DFT results

MnNi$_3$Te$_4$ in P$\bar{4}$3m by r2SCAN (remark: not the ground state) -> net moment 0.4 μB/atom
Mn$_3$Co in P4/mmm by PBEsol (remark: doubtful) -> net moment 1.4 μB/atom
Fe10CoPd in C2/m by PBEsol+SOC -> net moment 2.3 μB/atom
AgTl$_2$CrCl$_6$ in C2/m, (010) surface plane, film 6.9 angstroms in thickness by HSE06 -> net moment 0.3 μB/atom